Compound; Space group; Case; Method; Largest magnetic moment on any atom calculated with r2SCAN+U+V [μ_B]
RbPdCrF6 (rubidium palladium chromium fluoride); F-43m; element: Pd; r²SCAN+U+V (U and V by linear response); 2.48